{"compound": "amorphous Si2N2O network", "system": "one He atom, saddle-point configuration at one model cell's migration bottleneck, inside a ring containing 5 Si, 3 N and 2 O, centre 1.58 Å from the nearest atom of the guest-free glass, minimum guest–host distance 1.99 Å (He–O)", "method": "r2SCAN+rVV10", "remark": "a learned potential made the glass", "He Bader charge [e]": -0.05, "maximum host-atom displacement [Å]": 0.42, "host strain energy [eV]": 0.37}